Computed values

Compound	Space group	Functional	Bulk modulus [GPa]
Al2IrSr2	C2/m	MACE-MPA-0 (machine-learned potential)	40